| Compound | Symmetry | Theory | Energy above hull [meV/atom] | Cohesive energy [eV/atom] | Density [g/cm³] |
|---|---|---|---|---|---|
| monoclinic BaTcO4Cl | C2/m, no. 12 | DFT (r2SCAN) | 47 | 5.13 | 3.41 |